When a neutral N-site vacancy (site 2 of 2) in Y<sub>3</sub>Zr<sub>2</sub>N<sub>4</sub> (P-3m1, #164) (36-atom cell, from the pure elements) is calculated with r2SCAN-L (remark: doubtful: it includes the strain energy of another functional's geometry), the defect formation energy is 4.1 eV.
We ran r2SCAN on a neutral Al-on-Ba antisite in BaAu<sub>2</sub>GaAl (I-4m2, #119) (25-atom cell, from the pure elements) and found that its defect formation energy is 2.9 eV.
We ran HSE06 on a neutral In-on-Ba antisite in Ba2Ag3In6 (P31m) (33-atom cell, from the pure elements) (remark: doubtful: it includes the strain energy of another functional's geometry) and found that its defect formation energy is 2.4 eV.
When a neutral B vacancy in Ag2SbBS4 (Pmn21) (32-atom cell, from the pure elements) is calculated with r2SCAN, the defect formation energy is 2.3 eV.
We ran LDA on a neutral O self-interstitial in sodalite-type ZnO (24-atom cell, Zn-rich) (remark: doubtful: it includes the strain energy of another functional's geometry) and found that its defect formation energy is 3.8 eV.
We ran PBEsol on a neutral Al-site vacancy (site 1 of 3) in Ti<sub>4</sub>TaAl<sub>5</sub> (P2/m, #10) (30-atom cell, from the pure elements) and found that its defect formation energy is 2.9 eV.
When a neutral V vacancy in Zr2Ti2VN5 (R-3m) (40-atom cell, from the pure elements) is calculated with HSE06 (remark: doubtful: it includes the strain energy of another functional's geometry), the defect formation energy is 1.6 eV.
When a neutral As-on-P antisite (site 1 of 2) in Al3BP2As2 (R3m) (32-atom cell, from the pure elements) is calculated with SevenNet-0 (machine-learned potential), the defect formation energy is 0.5 eV.
We ran r2SCAN on a neutral Sc-site vacancy (8-fold site) in Sc<sub>3</sub>Rh<sub>4</sub>Ga (R-3m, #166) (32-atom cell, from the pure elements) and found that its defect formation energy is 3.6 eV.
We ran HSE06 on neutral N at an interstitial site in shandite-type Pd<sub>3</sub>Tl<sub>2</sub>S<sub>2</sub> (28-atom cell, from the pure elements) (remark: doubtful: it includes the strain energy of another functional's geometry) and found that its defect formation energy is 2.8 eV.
When neutral B at an interstitial site in Mg<sub>3</sub>Zn<sub>8</sub>Ga (Cm, #8) (36-atom cell, from the pure elements) is calculated with r2SCAN (remark: doubtful: it includes the strain energy of another functional's geometry), the defect formation energy is 1.6 eV.
When a neutral Ga-on-Se antisite (site 6 of 6) in In7GaTe2Se6 (P3m1) (48-atom cell, from the pure elements) is calculated with r2SCAN+rVV10, the defect formation energy is 3.2 eV.
We ran r2SCAN+D3(BJ) on a neutral S vacancy (site 3 of 3) in In4Ga4S3Se5 (P3m1) (48-atom cell, from the pure elements) (remark: doubtful: it includes the strain energy of another functional's geometry) and found that its defect formation energy is 3.1 eV.
We ran LDA on a neutral Ba vacancy (8-fold site) in Ba2AlTe4 (P21/m) (28-atom cell, from the pure elements) (remark: doubtful: it includes the strain energy of another functional's geometry) and found that its defect formation energy is 6.0 eV.
When a neutral Tl-on-Mo antisite (5-fold site) in TlMo<sub>2</sub>O<sub>2</sub>Cl<sub>7</sub> (P-1, #2) (24-atom cell, from the pure elements) is calculated with r2SCAN (remark: doubtful: it includes the strain energy of another functional's geometry), the defect formation energy is 5.6 eV.
When a neutral S-site vacancy (6-fold site) in Bi<sub>2</sub>S<sub>3</sub> (P-1, #2) (30-atom cell, Bi-rich) is calculated with r2SCAN, the defect formation energy is 1.5 eV.
We ran r2SCAN-L on a neutral Te-on-S antisite (site 1 of 5) in Hf<sub>3</sub>ZrS<sub>5</sub>Te<sub>3</sub> (P3m1, #156) (48-atom cell, from the pure elements) (remark: doubtful: it includes the strain energy of another functional's geometry) and found that its defect formation energy is 1.4 eV.
We ran rev-vdW-DF2 on a neutral N vacancy (next to 3 Al and 1 Nb) in Nb3AlC2N2 (P3m1) (32-atom cell, from the pure elements) (remark: doubtful: it includes the strain energy of another functional's geometry) and found that its defect formation energy is 4.0 eV.
We ran PBEsol on neutral H at an interstitial site in Sc<sub>8</sub>As<sub>3</sub>Te<sub>4</sub>S (R-3m, #166) (32-atom cell, from the pure elements) and found that its defect formation energy is 0.4 eV.
We ran HSE06 on a neutral P-site vacancy (next to 7 Mg) in CaMg<sub>5</sub>P<sub>4</sub> (P-3m1, #164) (40-atom cell, from the pure elements) (remark: doubtful: it includes the strain energy of another functional's geometry) and found that its defect formation energy is 3.5 eV.
We ran HSE06 on a neutral Si-site vacancy (next to 3 Mo, 5 Si and 2 Zr) in Zr<sub>2</sub>MoSi<sub>6</sub> (C222, #21) (36-atom cell, from the pure elements) (remark: doubtful: it includes the strain energy of another functional's geometry) and found that its defect formation energy is 2.6 eV.
We ran HSE06+D3(BJ) on a neutral S-site vacancy (site 1 of 7) in ZrSn<sub>3</sub>S<sub>7</sub>Se (P1, #1) (24-atom cell, from the pure elements) (remark: doubtful: it includes the strain energy of another functional's geometry) and found that its defect formation energy is 2.1 eV.
We ran SevenNet-l3i5 (machine-learned potential) on a neutral Cd-on-Zn antisite in ordered Cd<sub>0.75</sub>Zn<sub>0.25</sub>Te (Pm, #6) (32-atom cell, from the pure elements) and found that its defect formation energy is -0.1 eV.
We ran r2SCAN on a neutral Pt-on-Nb antisite (8-fold site) in Nb<sub>5</sub>Pt<sub>3</sub>O (P6<sub>3</sub>/mcm, #193) (36-atom cell, from the pure elements) (remark: doubtful) and found that its defect formation energy is 0.5 eV.